First-principles data

DFT (PBE) predicts that a neutral Ge-site vacancy (V_Ge) (site 6 of 6) in Ge5Si (space group R3, no. 146) (Ge-rich environment, 24 atoms per supercell) (remark: doubtful) has a defect formation enthalpy ΔHf of 2.30 eV.
DFT (PBE) predicts that a neutral Al-site vacancy (V_Al) in AlAsGaSb (space group R3m, no. 160) (28-atom supercell, elemental reference states) has a defect formation enthalpy ΔHf of 2.80 eV.
HSE06@PBE gives a (110)-oriented film of S4SnZr (approx. thickness: 8 Å, orientation: {100} (parent cubic basis), substitution: Se for outermost S) a theoretical E_gap of 1.68 eV.
MACE-MPA-0 (machine-learned potential) predicts that Sn4S5Se3 (space group R3m) has a GH of 22.47 GPa, a polycrystalline Young's modulus (Hill) of 55.40 GPa, an elastic tensor component C11 of 69.14 GPa, an elastic tensor component C12 of 20.65 GPa, an elastic tensor component C13 of 14.81 GPa and an elastic tensor component C33 of 72.12 GPa.
DFT (PBEsol) predicts that a neutral Al vacancy in ScInAlN3 (space group P3m1) (24-atom cell) has an average nearest-neighbor outward relaxation at the defect site of 0.141 angstrom and a maximum change in position of a host atom of 0.171 angstrom.
PW91 gives a neutral Ga vacancy (next to 3 As and 1 Sb) in Ga3Al3As5Sb (space group P3m1) (48-atom cell, from the pure elements) (remark: doubtful: it includes the strain energy of another functional's geometry) a defect formation enthalpy ΔHf of 2.14 eV.
rev-vdW-DF2 gives Ge6S7SeSn2 (space group Cm, no. 8) a theoretical density of 4.589 g cm⁻³, a mean nearest-neighbour (NN) spacing of 2.495 angstrom, a lattice parameter a of 8.602 angstrom, a b-axis lattice constant of 7.592 angstrom, a length of lattice vector c of 11.62 angstrom and a β (conventional cell) of 111.4 °.
In the lab, TiO2 (rutile, P42/mnm) shows a mean surface energy of 2.2 J/m² (anhydrous surface). Buckingham (force field) gives the (100) surface of rutile TiO2 (space group P42/mnm) (9.2 Å film) a surface energy per unit area of 2.10 J/m^2.
RPBE gives As2GaIn(11-20) (space group P3m1, no. 156) (8.4-Å-thick slab) an ionization potential of 5.05 eV.
DFT (PBE) predicts that FePtPdNi (space group Pmmm) has a formation energy per atom of -0.14 eV per atom.
HSE06@PBE predicts that BiBrCdS2(100) (space group C2/m, no. 12) (13.3-Å-thick slab) has a conduction band minimum below the vacuum level of 3.99 eV.
DFT (PBE) predicts that Sc6Ga2BAl3N12 (space group P31m) (remark: doubtful: it includes the strain energy of another functional's geometry) has an E_mix (ref. Sc2GaAlN4 and Sc2BAlN4, both P3m1) of -19.44 meV atom⁻¹.